Compound & Symmetry & System & Functional & Remark & Result \\
\hline
the reaction H2* + Cl* → HCl* + H* on Ni-terminated δ-Ni2Si(100) (axes b < a < c) & - & - & RPBE//rev-vdW-DF2 & only an estimate, as no saddle converged & activation barrier from the separately adsorbed reactants 1.06 eV \\
α-quartz SiO2 & P3221 & Hg on Si's site, net spin 1 μB at charge -1 and 0 μB at charge -2, in a metastable form at charge -2 & HISS & such values missed their lab check & relaxation energy (charge -1, from the geometry of charge -2) 0.96 eV; Huang Rhys factor (charge -1, from the geometry of charge -2) 28; effective phonon energy (charge -1, along the -1/-2 configuration coordinate) 24 meV; relaxation energy (charge -2, from the geometry of charge -1) 1.01 eV; Huang Rhys factor (charge -2, from the geometry of charge -1) 30; effective phonon energy (charge -2, along the -1/-2 configuration coordinate) 25 meV \\
Si & Fd-3m & Ge on Si's site at the coherent twin boundary on (111), charge 0 & r2SCAN (VASP) & - & Bader charge of Ge (on the site nearest the fault plane) -0.4 e; shortest Ge-Si distance (on the site nearest the fault plane) 2.392 Å; displacement of Ge off its site (on the site nearest the fault plane) 0.00 Å; Bader charge of Ge (far from the fault) -0.4 e; shortest Ge-Si distance (far from the fault) 2.391 Å; displacement of Ge off its site (far from the fault) 0.00 Å \\
Si2N2O (amorphous) & - & one Ar atom, at one cell's lowest site, centred 2.65 Å from the nearest atom of the undisturbed glass, closest contact Ar to N 2.79 Å, at rest & r2SCAN+rVV10 & a learned potential made the glass; bonds of the glass change; counted from a lower form of the glass & harmonic wavenumber of the guest with the glass held still (highest mode) 180 cm-1; harmonic wavenumber of the guest with the glass held still (2nd highest mode) 140 cm-1; harmonic wavenumber of the guest with the glass held still (3rd highest mode) 90 cm-1 \\
GaAs & - & Ca_Ga & HSE06 & a lower state may be missing; spin-orbit coupling matters here, and is left out; may be too deep; a charge may not be stable; a less sure level; not checked against measurements & transition level above valence band (+1/0) 0.00 eV; transition level below conduction band (+1/0) 1.35 eV \\
polar orthorhombic (Pca21) ZrO2 with Gd on 12.5% of the cation sites and F on 6.25% of the anion sites & - & stress-free, one quasi-random Zr28Gd4O60F4 cell & r2SCAN+rVV10 & - & mean Bader charge of Gd 2.22 e; mean Bader charge of Zr 2.69 e; mean Bader charge of O -1.35 e; mean Bader charge of F -0.82 e \\
beta-SiC & - & Ni_C, neutral, 1e20 defects/cm³ & r2SCAN + T-matrix and Boltzmann transport & this method missed its lab check; may not be converged in the phonon mesh & lattice thermal conductivity at 300 K (with only the defect's mass change) 268 W/(m K); lattice thermal conductivity at 300 K (with only the defect's force-constant change) 152 W/(m K) \\
oxygen vacancy in amorphous InGaZnO4 & - & 168-atom sample no. 1, Fermi level at the conduction band minimum, against ½O2 & HSE06 (relaxed in HSE06) & a learned potential made the glass; not checked against measurements; the highest saddle's energy is only estimated & lowest formation energy plus long-range migration barrier (charge +2) 3.65 eV \\
Sr2TiO4:Sn (Ruddlesden-Popper structure, 2 Sn in place of Ti per 4 f.u.) & - & lowest arrangement found, stress-free, space group P21/c, the ideal Ruddlesden-Popper cell's axes a ≤ b, single domain at 0 K and fixed strain & LDA & the same calculation in r2SCAN+rVV10 missed its lab check & mean static permittivity 22.5; static permittivity along a 25.8; static permittivity along b 25.8; static permittivity along c 15.9 \\
SiH3SiH2 adsorbed on a (0001) ruthenium surface already carrying 1.9 acetylacetonate groups per square nanometer & - & 1.59 nm² cell, acac: acetylacetonate & rev-vdW-DF2 & an adsorbate has partly split; an adsorbed state may be short-lived & shortest bond from adsorbate Si to surface Ru 2.34 Å; shortest bond from adsorbate H to surface Ru 1.69 Å; longest Si-H bond length within the adsorbate 1.83 Å; Si-Si bond length within the adsorbate 2.88 Å \\
the Si vacancy on Si-terminated MnP-type PdSi(100) & - & ideal cut & r2SCAN & not checked against measurements; another, rearranged cut of this plane is lower; this ideal face wouldn't be stable in equilibrium & effective formation energy (against the bulk, stoichiometric crystal at 300 °C) 0.07 eV \\
L21 Ni2ZnGe & - & - & PBEsol & not checked against measurements & electron-phonon coupling constant λ 0.650; transport electron-phonon coupling constant λ_tr 0.816; logarithmic average phonon energy ω_log 9.51 meV \\